HSE06 ΔSCF on r2SCAN+rVV10 geometries gives a C atom (in a molecule with no bond to the surface; bonded to 2 H, C and P; one of 3 alike) of intact adsorbed PEt3 on hydroxylated α-cristobalite SiO₂(101) (single silanols, 4.9 OH/nm²) (adsorption density 0.61 nm⁻²) (remark: not checked against measurements) a core-level C 1s binding-energy shift (relative to C bonded to 2 H, C and P in gaseous PEt3) of 0.17 eV. RPBE ΔSCF on r2SCAN+rVV10 geometries predicts that a C atom (in C5MoO5; bonded to O and Mo; one of 2 alike) of the adsorbed product of the step Mo(CO)6 → Mo(CO)5* + CO* on bare Ta(110) (coverage 0.81 per nm²) (remark: not checked against measurements; the product may have lower forms) has a C 1s core-level shift (work function of the adsorbate-free surface added) with respect to C bound to O and Mo in gaseous molybdenum hexacarbonyl of -2.79 eV. HSE06 ΔSCF on r2SCAN+rVV10 geometries predicts that a C atom (in C4H10Al; bonded to 2 H, C and Al) of reacted AlEt3 (split into C4H10Al (on Al and N) and C2H5 (on Al)) on clean (101̄0) surface of AlN (adsorption density 1.08 nm⁻²) (remark: not checked against measurements; other products may be lower) has a ΔBE(C 1s) vs. C bonded to 2 H, C and Al in AlEt3(g) of -0.35 eV. PBEsol ΔSCF on HSE06 geometries predicts that a C atom (bonded to 1 H at 1.07 Å and 3 Si at 1.82 to 1.85 Å; bonded to the added H; 1.5 Å into the 4H-SiC from the interface at the Si face (0001) of 4H-SiC) at a regular C-C bond with added 2 H (charge 0; 0.6 Å into the 4H-SiC from the interface at the Si face (0001) of 4H-SiC) in a stack of SiO₂ on 4H-SiC(0001) and (000-1) (model 4) (remark: atoms' shifts narrowly missed their lab check; one small model of the interface; the named bond stays whole, and another breaks) has a C 1s chemical shift relative to the same atom in the absence of the defect of -0.96 eV, an initial-state part of the defect-induced C 1s BE shift (same atom, with vs. without the defect) of -1.32 eV and a final-state component of the C 1s CLS vs. the same atom in the defect-free cell of 0.36 eV. PBEsol ΔSCF on r2SCAN+rVV10 geometries predicts that a C atom (bonded to 3 C and Ru) of intact adsorbed Ru(EtCp)2 on bare Cu(100) (coverage 0.99 per nm²) (remark: not checked against measurements; partly dissociated, with a bond stretched by over 18%) has a core-level C 1s binding-energy shift (relative to C bonded to 3 C and Ru in gaseous Ru(EtCp)2, after adding the adsorbate-free surface's work function) of -0.47 eV. RPBE ΔSCF on r2SCAN+rVV10 geometries predicts that a C atom (in CH3; bonded to 3 H, and to Si of the surface) of reacted InMe3 (split into CH3In (on Co and Si), CH3 (on Co and Si) and CH3 (on Si)) on clean Si-Co-Si trilayer-terminated CoSi₂(111) (adsorption density 0.91 nm⁻²) (remark: not checked against measurements; other products may be lower) has a ΔBE(C 1s) vs. C bonded to 3 H and In in InMe3(g) (adsorbate-free surface work function added) of -0.75 eV. PBEsol ΔSCF on r2SCAN+rVV10 geometries predicts that a C atom (in C5H7O2; bonded to O and 2 C; one of 2 alike) of reacted acetylacetone (enol) (split into C5H7O2 (on Mo) and H (on Mo)) on half-monolayer (2×1) phase of O in triply coordinated sites on Mo(110) (adsorption density 0.89 nm⁻²) (remark: not checked against measurements; other products may be lower) has a core-level C 1s binding-energy shift (relative to C bonded to O and 2 C in gaseous Hacac, C-O 1.25 Å, C-C 1.43 to 1.50 Å, after adding the adsorbate-free surface's work function) of -2.23 eV. RPBE ΔSCF on r2SCAN+rVV10 geometries predicts that a C atom (bonded to H and 2 C, and to 2 W of the surface) of intact adsorbed tricarbonyl(1,3-cyclohexadiene)ruthenium on bare W(110) (coverage 0.88 per nm²) (remark: not checked against measurements; partly dissociated, with a bond stretched by over 18%) has a core-level C 1s binding-energy shift (relative to C bonded to H, 2 C and Ru in gaseous Ru(chd)(CO)3, 1.41, 1.43 and 2.19 Å from its heavy neighbours, after adding the adsorbate-free surface's work function) of -1.62 eV. RPBE ΔSCF on r2SCAN+rVV10 geometries gives a C atom (in CH3; bonded to 3 H, and to 3 Co of the surface) of reacted ZnMe2 (split into CH3Zn (on Co) and CH3 (on Co)) on adsorbate-free Co(0001) (adsorption density 1.19 nm⁻²) (remark: not checked against measurements; other products may be lower) a ΔBE C 1s + φ (ref. C bonded to 3 H and Zn in gaseous ZnMe2, φ of the adsorbate-free surface) of -0.90 eV. HSE06 ΔSCF on r2SCAN+rVV10 geometries gives a C atom (in C5HF6O2; bonded to H and 2 C) of reacted hexafluoroacetylacetone (enol) (split into C5HF6O2 (on Zn) and H (on O)) on wurtzite ZnO(101̄0) fluorinated to 11.9 F/nm² (adsorption density 0.75 nm⁻²) (remark: not checked against measurements; the surface is metastable, as it has a lower form; other products may be lower) a shift in carbon 1s binding energy from that of carbon bonded to hydrogen and 2 carbon atoms in hexafluoroacetylacetone vapour of -0.56 eV. r2SCAN ΔSCF on r2SCAN+rVV10 geometries gives a C atom (bonded to 3 H and C; one of 2 alike) of intact adsorbed HNEt2 on Ir(111)-(2×2) with 0.25 ML of O in fcc sites (adsorption density 0.98 nm⁻²) (remark: not checked against measurements) a core-level C 1s binding-energy shift (relative to C bonded to 3 H and C in gaseous HNEt2, after adding the adsorbate-free surface's work function) of -0.44 eV, an initial-state part of the C 1s shift (relative to C bonded to 3 H and C in gaseous HNEt2, after adding the adsorbate-free surface's work function) of 1.39 eV and a final-state (screening) part of the C 1s shift (relative to C bonded to 3 H and C in gaseous HNEt2, after adding the adsorbate-free surface's work function) of -1.83 eV. HSE06 ΔSCF on r2SCAN+rVV10 geometries gives a C atom (in C12H29N3Ta; bonded to N and 3 C) of the adsorbed product of the step O-H* + Ta(NtBu)(NEt2)3 → O-Ta(NtBu)(NEt2)2* + HNEt2 on amorphous InGaZnO4 with 6.9 OH per nm² (coverage 0.86 per nm²) (remark: not checked against measurements; one small patch, and a learned potential made the glass; the surface is metastable, as it has a lower form; the product may have lower forms) a core-level C 1s binding-energy shift (relative to C bonded to N and 3 C in gaseous Ta(NtBu)(NEt2)3) of -0.48 eV. RPBE ΔSCF on r2SCAN+rVV10 geometries gives a C atom (bonded to 3 H and C) of intact adsorbed RuCpEt(CO)2 on clean (100) surface of TiN (adsorption density 0.86 nm⁻²) (remark: not checked against measurements; the hole is probably overscreened in this small cell) a core-level C 1s binding-energy shift (relative to C bonded to 3 H and C in gaseous RuCpEt(CO)2, after adding the adsorbate-free surface's work function) of -1.95 eV. r2SCAN ΔSCF on r2SCAN+rVV10 geometries gives a C atom (bonded to H, 2 C and Pt, and to Al of the surface) of intact adsorbed Pt(MeCp)Me3 on clean (110) surface of RuAl (adsorption density 1.00 nm⁻²) (remark: not checked against measurements; partly dissociated, with a bond stretched by over 18%; at best metastable, as a reacted form is lower) a core-level C 1s binding-energy shift (relative to C bonded to H, 2 C and Pt in gaseous Pt(MeCp)Me3, 1.42, 1.43 and 2.33 Å from its heavy neighbours, after adding the adsorbate-free surface's work function) of -1.62 eV, an initial-state part of the C 1s shift (relative to C bonded to H, 2 C and Pt in gaseous Pt(MeCp)Me3, 1.42, 1.43 and 2.33 Å from its heavy neighbours, after adding the adsorbate-free surface's work function) of 0.79 eV and a final-state (screening) part of the C 1s shift (relative to C bonded to H, 2 C and Pt in gaseous Pt(MeCp)Me3, 1.42, 1.43 and 2.33 Å from its heavy neighbours, after adding the adsorbate-free surface's work function) of -2.41 eV. HSE06 ΔSCF on r2SCAN+rVV10 geometries predicts that a C atom (in C6H6N; bonded to H and 2 C; one of 4 alike) of reacted aniline (split into C6H6N (on Si) and H (on N)) on clean β-Si₃N₄(101̄0) slab (adsorption density 0.76 nm⁻²) (remark: not checked against measurements; other products may be lower; less sure, as electrons probably drifted into a level that the hole pulls down) has a core-level C 1s binding-energy shift (relative to C bonded to H and 2 C in gaseous aniline, a weighted mean over 5 such atoms) of 1.14 eV. PBEsol ΔSCF on r2SCAN+rVV10 geometries predicts that a C atom (bonded to 3 H and C; 1.9 Å above the adsorbate-free surface's top heavy atom; one of 7 alike) of intact adsorbed Hf(NEt2)4 on hydroxylated monoclinic HfO₂(1̄11) surface (2.3 terminal OH/nm², 2.3 bridging OH/nm²) (adsorption density 0.57 nm⁻²) (remark: not checked against measurements; at best metastable, as a reacted form is lower) has a core-level C 1s binding-energy shift (relative to C bonded to 3 H and C in gaseous Hf(NEt2)4) of -0.77 eV. PBEsol ΔSCF on r2SCAN+rVV10 geometries predicts that a C atom (in C5H7O2; bonded to O and 2 C; one of 2 alike) of the adsorbed product of the step Cu(acac)2 → Cu(acac)* + acac* on adsorbate-free Al(111) (adsorption density 0.91 nm⁻²) (remark: not checked against measurements; the product may have lower forms) has a work-function-corrected C 1s binding energy shift vs. C with 4 bonded H neighbours in CH₄ vapour (Φ of the adsorbate-free surface added) of -0.99 eV. r2SCAN ΔSCF on r2SCAN+rVV10 geometries predicts that a C atom (in C7H9Ru; bonded to H, 2 C and Ru; one of 4 alike) of the adsorbed product of the step Ru(EtCp)2 → Ru(EtCp)* + EtCp* on Ru(0001)-(2×2) with 0.25 ML of O in hcp sites (adsorption density 0.99 nm⁻²) (remark: not checked against measurements; the product may have lower forms) has a core-level C 1s binding-energy shift (relative to C bonded to H, 2 C and Ru in gaseous Ru(EtCp)2, the lower in binding energy of 2 such, after adding the adsorbate-free surface's work function) of 0.26 eV, an initial-state part of the C 1s shift (relative to C bonded to H, 2 C and Ru in gaseous Ru(EtCp)2, the lower in binding energy of 2 such, after adding the adsorbate-free surface's work function) of 2.27 eV and a final-state (screening) part of the C 1s shift (relative to C bonded to H, 2 C and Ru in gaseous Ru(EtCp)2, the lower in binding energy of 2 such, after adding the adsorbate-free surface's work function) of -2.01 eV. PBEsol ΔSCF on r2SCAN+rVV10 geometries predicts that a C atom (bonded to 3 H and C; one of 2 alike) of intact adsorbed acetone on clean c-TaN(100) with a distorted structure (adsorption density 0.65 nm⁻²) (remark: not checked against measurements; the thin slab distorts; the surface is metastable, as it has a lower form; the slab is probably too thin, so it may be 0.4 eV off) has a core-level C 1s binding-energy shift (relative to C bonded to 3 H and C in gaseous acetone, after adding the adsorbate-free surface's work function) of -3.00 eV. PBEsol ΔSCF on r2SCAN+rVV10 geometries gives a C atom (in C6H16NSi; bonded to 3 H and C; one of 4 alike) of reacted SiH3(NiPr2) (split into C6H16NSi (on Cu and O) and H (on Cu)) on clean (111) surface of Cu₂O (adsorption density 0.81 nm⁻²) (remark: not checked against measurements; another termination may be more stable; the surface is metastable, as it has a lower form; includes a rearrangement of the slab; other products may be lower) a ΔBE(C 1s) vs. C bonded to 3 H and C in SiH₃(NiPr₂)(g) of -0.30 eV. PBEsol ΔSCF on r2SCAN+rVV10 geometries predicts that a C atom (bonded to H and 2 C) of intact adsorbed acetylacetone (enol) on hydroxylated anatase TiO₂(001) surface (4.7 terminal OH/nm²) (adsorption density 0.78 nm⁻²) (remark: not checked against measurements; the real surface's full reconstruction is left out) has a chemical shift ΔEb of the C 1s photoelectron line, taking C attached to H and 2 other C in gaseous acetylacetone as zero of 0.11 eV. PBEsol ΔSCF on r2SCAN+rVV10 geometries predicts that a C atom (bonded to 2 C and F; one of 2 alike) of intact adsorbed hexafluorobutadiene on amorphous Al2O3 with 7.2 F per nm² (coverage 0.90 per nm²) (remark: not checked against measurements; one small patch, and a learned potential made the glass; the surface is metastable, as it has a lower form) has a C 1s core-level shift (CLS) vs. C bonded to 2 C and F in gas-phase C₄F₆ of 0.14 eV. PBEsol ΔSCF on r2SCAN+rVV10 geometries gives a C atom (in C4H9S; bonded to 3 H and C) of reacted BuSH (split into C4H9S (on Si) and H (on Si)) on NiSi(010) (clean surface, Pnma indexing, b = shortest axis) (adsorption density 0.89 nm⁻²) (remark: not checked against measurements; the thin slab distorts; the surface is metastable, as it has a lower form; other products may be lower; the hole is probably overscreened in this small cell) a core-level C 1s binding-energy shift (relative to C bonded to 3 H and C in gaseous BuSH, after adding the adsorbate-free surface's work function) of -0.85 eV. PBEsol ΔSCF on r2SCAN+rVV10 geometries gives a C atom (bonded to 3 H and N; one of 8 alike) of intact adsorbed Hf(NMe2)4 on clean (110) surface of GaAs (adsorption density 0.74 nm⁻²) (remark: not checked against measurements) a core-level C 1s binding-energy shift relative to C bonded to 3 H and N in gaseous Hf(NMe2)4, a mean over 8 such atoms of -0.21 eV.